Computed values

HISS gives Si_C near the 4H-SiC(1-100)/SiO2 interface (on the 4H-SiC side, 1.9 Å from interface 1, site with 4 Si nearest neighbors) (remark: one site in one model; the same calculation in HSE06 missed its lab check) an ε(+1/0) − E_VBM, 4H-SiC of 0.43 eV.